Computed values

At the r2SCAN level, Ni dopant at an Si lattice site, 1/2⟨110⟩{001} Lomer edge dislocation, in Si (space group Fd-3m) (Burgers vector 1/2⟨110⟩, line along ⟨110⟩, glide plane (001), core structure: 5/7 ring, one defect per 15.4 Å of line) (remark: the crystal between the cell's cores is strongly sheared) shows a distance between Ni and its closest neighboring atom at the core, charge 0 of 2.18 Å, a q_Löwdin(Ni) at the dislocation core, defect charge q = 0 of 0.53 e, a distance of the lowest-energy site from the dislocation core centre, charge state 0 of 8.5 Å and a ΔV/V (Voronoi) of its most favorable site in the clean core (q = 0) of 1.3 %. At the a collision-limit estimate on ωB97M(2)//PBE0-D3(BJ) level, the gas-phase reaction TaCl4(NMe2) → TaCl3(NMe2) + Cl (remark: not checked against measurements) shows an upper-limit estimate of log10(k_∞ / s⁻¹) at T = 200 °C of -23.6, an upper-limit estimate of log10(k_∞ / s⁻¹) at T = 300 °C of -16.6 and an upper-limit estimate of log10(k_∞ / s⁻¹) at T = 400 °C of -11.6. At the HISS level, V_O in a-In-Ga-Zn-O (In:Ga:Zn = 1:3:2) (S3 (168-atom structural model)) (remark: a learned potential made the glass; not checked against measurements) shows a thermodynamic (+2/0) level measured downwards from the conduction band minimum, with the site optimized separately for each charge state of 0.47 eV. According to transition-state theory on optB88-vdW//r2SCAN+rVV10, the reaction N-H* + SiMe3(NMe2) → N-SiMe3* + HNMe2 (SiMe3(NMe2) = (dimethylamino)trimethylsilane) on amorphous Si3N4 with 4.3×10¹⁴ cm⁻² NH2 and 4.3×10¹⁴ cm⁻² NH (1.16 nm² surface unit cell, gas-phase pressure of 10 Pa) (remark: r2SCAN+rVV10 missed its lab check on sticking probabilities; its edge-sharing tetrahedra may be unusually reactive; one patch of a glass that a learned potential made; the slab has a lower form) has an Arrhenius activation energy for reaction from the adsorbed state (250 °C) of 1.33 eV, a base-10 logarithm of the unimolecular rate constant from the adsorbed state in s⁻¹ at 250 °C of -1.4, a log10(k_−1/s⁻¹) for the reverse step at 250 °C of -3.1 and a decadic logarithm of the reaction probability per incident molecule at 250 °C of -12.1. According to HSE06 on r2SCAN geometries, an O atom (bonded to 4 In; 3.42 Å from the defect) at an O vacancy holding one H (charge -1; as H on metal; the missing O was bonded to 3 In; nearest metals In at 1.8 Å, In at 1.9 Å, In at 2.2 Å, In at 3.5 Å and In at 3.5 Å) in amorphous In2O3 (remark: such values missed their lab check; a learned potential made the glass; it may ionize in a larger cell; metals trap two of the electrons, and in HSE06 such forms are almost never as stable as charge +1) has a ¹⁷O quadrupolar coupling constant C_Q of 1.54 MHz. According to scalar-relativistic r2SCAN, an isolated system of one neutral rubidium atom and one neutral strontium atom (pair potential normalized to the Coulomb repulsion of the bare nuclei, lowest electronic state obtained) (remark: not checked against measurements) has a screening function at an interatomic distance of 0.3 Å of 0.132, a screening function at an interatomic distance of 0.35 Å of 0.103, a screening function at an interatomic distance of 0.4 Å of 0.0822, a screening function at an interatomic distance of 0.45 Å of 0.0672, a screening function at an interatomic distance of 0.5 Å of 0.0551 and a screening function at an interatomic distance of 0.6 Å of 0.0356. At the rev-vdW-DF2 level, Al(N(CH3)2)2F adsorbed on the Al/Co-terminated CoAl(110) surface shows a shortest Al–Co bond length between adsorbate and surface of 2.38 Å, a shortest aluminum-aluminum bond from adsorbate to surface of 2.87 Å, a shortest N–Al bond length between adsorbate and surface of 2.06 Å, an intramolecular Al–N bond length of the adsorbed species of 1.97 Å, an intramolecular C–N bond length of the adsorbed species of 1.48 Å and an intramolecular Al–F bond length of the adsorbed species of 1.69 Å. At the LAK on r2SCAN geometries level, a Ga atom (bonded to 5 O; 3.97 Å from the defect) at an O vacancy holding two H (charge 0; as two H on metals; the missing O was bonded to 4 Ga; nearest metals Ga at 1.8 Å, Ga at 2.1 Å, Ga at 2.2 Å, Ga at 2.3 Å and Ga at 3.2 Å) in amorphous Ga2O3 (remark: such values missed their lab check; a learned potential made the glass) shows a ⁷¹Ga NMR quadrupolar coupling parameter C_Q of 14.8 MHz. At the r2SCAN+rVV10 level, the reaction ZnH* + F* → Zn vacancy + ZnHF(g) at a top Zn atom (originally bonded to 5 F) on ZnF2 (110) (1.65 nm^2 surface supercell) (remark: not checked against measurements; a state may be metastable) shows an etch product desorption energy of 2.90 eV. According to ωB97M-V/SMD//B3LYP-D4 with no outer waters, aqueous [Cr(C3H4N2)(OH)(H2O)4]²⁺ (octahedral, quartet, ligand bound by 1 ring N, protonated at ring N; ligand, in any protonation state: imidazole) has a HOMO energy of -9.517 eV, a lowest unoccupied molecular orbital (LUMO) energy (state may be diffuse) of 0.337 eV, a ΔE_solv (continuum model) of -864.6 kJ/mol and a dipole moment relative to the centre of mass of 6.33 D. At the r2SCAN+rVV10 level, the reaction SiMe3(NMe2) → SiMe3* + NMe2* (SiMe3(NMe2) = (dimethylamino)trimethylsilane) on clean copper (111) surface (simulation cell cross-section 0.88 nm²) shows a Bader atomic charge of the Cu atom taking part in the reaction, at the transition state of -0.13 e, a Bader atomic charge of the Si atom taking part in the reaction, at the transition state of 2.33 e and a Bader atomic charge of the N atom taking part in the reaction, at the transition state of -1.10 e. At the PBEsol level, the band of the in-plane vibration of H bonded to three Ru (the lower in wavenumber of 2 such; one mode per cell) at the reacting site before the step Et* + H* → C2H6 (earlier: C2H6 dissociates at a bond to H) on adsorbate-free Ru(0001) (supercell cross-section 1.0 nm²) (remark: not checked against measurements) shows an I_IR per cell (E ⊥ surface) of 0.0 km/mol.